Simulation summary

We ran HSE06 on r²SCAN geometries on an O atom (bonded to 2 In and 2 Ga; 3.38 Å from the defect) at interstitial H (charge -1; as a hydroxyl; nearest metals Zn at 2.7 Å, In at 2.7 Å, Ga at 3.0 Å, Ga at 3.1 Å and In at 3.2 Å) in amorphous InGaZnO4 of low density (5.24 g/cm³) (remark: such values missed their lab check; a learned potential made the glass; metals trap two of the electrons, and in HSE06 such forms are almost never as stable as charge +1; includes a lasting rearrangement of the glass) and found that its ¹⁷O quadrupolar coupling constant C_Q is 3.40 MHz.